With r2SCAN, of the electrons alone, at long wavelengths, we obtain for trirutile WTaLiO₆ an index of refraction (n) of 2.146 and a refractive index anisotropy (Δn) of 0.201.

Calculations on AlHSe (space group P3m1, trigonal) with a calculation of masses (PBEsol's bands fitted to HSE06's, with spin-orbit coupling) yield an assured m*_DOS,e (HSE06) of 1.97 m0.

With r²SCAN, we obtain for TaLuN₂ (space group R3m, rhombohedral) a mean atomic volume of 11.7 Å3/atom.

Calculations on Bi₂LuO₄Cl (space group P4/mmm, tetragonal) with HSE yield a theoretical electronic band gap of 2.49 eV.

Calculations on Sn₃Se₂S₄ (space group P3̄m1, trigonal) with r²SCAN yield a theoretical electronic band gap of 0.63 eV.

In experiments on CuLaS2 (P21/c), the density is 5.3 g/cm³ (monoclinic, single crystal, X-ray density). With r2SCAN+rVV10, we obtain for CuLaS₂ (space group P2₁/c, monoclinic) a calculated density of 5.42 g/cm3 and an E_coh of 5.34 eV/atom.

Calculations on Sn₂Br₃Cl₃ (space group R3, rhombohedral) with r2SCAN+rVV10 yield a ΔEf of -0.95 eV/atom.

With r²SCAN, we obtain for K₂W₄O₁₃ (potassium tetratungstate) (space group C2, monoclinic) a ΔEf of -2.35 eV/atom.